DFT results

Q: What does r²SCAN+rVV10 give for an antipolar Pbca HfO2 (010) slab in vacuum (2 cation layers) (indexed on a 10.0 × 5.2 × 5.0 Å cell, bare) (remark: not checked against measurements; the film left that phase as it relaxed, and what it became depends on the search)?
A: The excess stress per surface in the direction of the 5.04 Å cell edge (positive values tensile) is -1.54 N/m, the excess in-plane normal force per unit width per face perpendicular to the 5.04 Å cell edge (positive in tension) is -3.59 N/m and the magnitude of the shear component of the excess stress per face along the 5.04 Å axis is 0.00 N/m.